First-principles data

[r2SCAN] TiSi2 in Fddd, added Ga atom, having taken the site of one Si, which it pushed off: magnetic moment of Ga = 0 μB, relaxation volume = 21.4 Å³, shortest Ga-Si distance = 2.46 Å, shortest Ga-Ti distance = 2.51 Å